First-principles data

According to MACE-MPA-0+D3(BJ) (machine-learned potential), a Sb atom occupying a Sn lattice site in SnPtS₂Se₂ (P3m1) (1 in 4) has an energy of substitution of 0.8 eV.
At the r²SCAN level, the (112̄0) surface plane of calcium aluminum arsenide (CaAlAs) (P3m1) (7.9 Å film) (remark: doubtful: it includes the strain energy of another functional's geometry) shows a surface energy σ of 0.8 J m-2.